First-principles data

1. β-Sn in I41/amd: HSE06 (remark: doubtful: the k-mesh, or the interpolation on it, may be too coarse) density of states within about 0.4 eV of the Fermi level 0.416 states/eV per atom